DFT results

crystal, space group, system, functional, remark, result
trigonal ordered Sn₀.₅Si₁.₅GeC, P3m1, "neutral C-site vacancy (VC) (site 1 of 4), 48-atom cell", r²SCAN, -, largest shift of a host atom 0.711 Å
Ga5AlAs2Sb4, Pmm2, "neutral As-on-Ga antisite (site 1 of 5), 24-atom cell", rev-vdW-DF2+U, -, net spin moment of the cell 0.001 μB; largest spin moment on one atom 0.000 μB
tetragonal Ru₂SrGe₂(101) slab, I4/mmm, 4.0 Å film, PBEsol+DMFT, -, largest lasting moment of a d shell in the paramagnet 0.226 μB; largest instantaneous moment of a d shell 1.471 μB; mass enhancement of the quasiparticles 1.266
orthorhombic Rh₄Y₂MgP₃, C222, "Zr substituting for Y (ZrY), 1 in 6", r²SCAN, -, lattice constant a 5.507 Å; lattice constant b 5.508 Å; lattice constant c 10.71 Å; mean distance from the doped site to its 16 nearest neighbours 3.124 Å; change in volume per atom -0.850 %
orthorhombic AuRh₂La₂, Cmmm, "neutral Au-site vacancy (VAu), 25-atom cell, from the pure elements", PET-OMAD-S (machine-learned potential), -, defect formation energy 1.24 eV
Mg3ScNi4, P4/mmm, -, HSE06, -, density of states within about 0.2 eV of the Fermi level 0.402 states/eV per atom
rhombohedral Pd₆Ba₂SiAs(101̄0) slab, R3̄m, 7.7 Å film, LDA, doubtful: it includes the strain energy of another functional's geometry, surface energy 1.26 J/m²
cubic Mn₂TaGe(110) slab, Fm3̄m, 10.4 Å film, r²SCAN+rVV10, -, surface energy 1.85 J/m²
hexagonal Mg₂Ge₃O₈, P6₃mc, "Cu substituting for Mg (CuMg) (4-fold site), 1 in 4", HSE06, -, theoretical gap between filled and empty levels 2.791 eV; net spin moment of the cell 1 μB; largest spin moment on one atom 0.811 μB
antifluorite Li₂S, -, "neutral H interstitial defect (Hᵢ), 48-atom cell", rSCAN, -, net spin moment of the cell 1 μB; largest spin moment on one atom 0.306 μB
tetragonal Zn₂RuSc₂, I4/mmm, -, PET-MAD-S 1.6 (machine-learned potential), doubtful: it relaxed to a cell whose proportions differ from the given one's by over 8%, shear modulus (Hill average) 46.13 GPa; Young's modulus (Hill average) 119.3 GPa; elastic constant C11 167.0 GPa; elastic constant C12 66.23 GPa; elastic constant C13 72.58 GPa; elastic constant C33 119.2 GPa
GaAlAs2, P3m1, "Sn substituting for Al (site 3 of 3), 1 in 9", PET-OMat-S (machine-learned potential), -, substitution energy 1.28 eV
RbCrCl3, C2/c, "neutral H interstitial, 40-atom cell, from the pure elements", GAM, not the ground state; doubtful: it includes the strain energy of another functional's geometry, defect formation energy 1.35 eV
hexagonal Pt₃Ti₅, P6₃/mcm, "neutral Ti-site vacancy (VTi) (15-fold site), 32-atom cell, Ti-rich", SOGGA, doubtful: it includes the strain energy of another functional's geometry, defect formation energy 3.66 eV
ZrPd2P2, P-3m1, "neutral P-on-Pd antisite, 30-atom cell", vdW-DF2, -, density of states within about 0.4 eV of the Fermi level 0.490 states/eV per atom
In₂AuPd, -, "(110)-cut slab, about 12 Å thick, with Ag for the outermost In", PBEsol, -, work function 4.88 eV